We ran HISS on Ti3Mo2Pt (P4/mmm) and found that its density of states within about 0.2 eV of the Fermi level is 0.771 states/eV per atom.
When Y-site Ti (Ti_{Y}) in ThSi2-type yttrium disilicide (substitution level 1/10) is calculated with r²SCAN, the lattice constant a is 3.907 Å, the lattice constant c is 14.83 Å, the mean distance from the doped site to its 12 nearest neighbours is 3.038 Å and the change in volume per atom is -1.636 %.
We ran GGA-PBEsol on TaNbB2 (P4/mmm) and found that its density of states within about 0.4 eV of the Fermi level is 0.210 states/eV per atom and its energy of mixing from TaB and NbB in the Fm-3m structure is -1.732 meV/atom.
When CoPdAu2In (P3m1) is calculated with HSE, the density of states within about 0.4 eV of the Fermi level is 0.372 states/eV per atom and the largest spin moment on one atom is 2.155 μB.
When a sheet of HfPt2S6 (R-3) (1 layer) is calculated with r2SCAN+D3(BJ)-ATM, the calculated smallest direct gap is 1.804 eV.
When GaAlBSb3 (Imm2) is calculated with r²SCAN, the bulk modulus is 65 GPa.
When hexagonal Zr3Ti3Ge2Si (P-62m) is calculated with PET-OMat-S (machine-learned potential), the lowest optical phonon at the zone centre (negative if imaginary) is 136.0 cm⁻¹.
We ran vdW-DF3-opt2 on a slab cut parallel to the (110) plane of ScAg8Zn2 (film thickness ~8 Å, plane indexed on the ordered lattice) and found that its density of states within about 0.2 eV of the Fermi level is 0.444 states/eV per atom.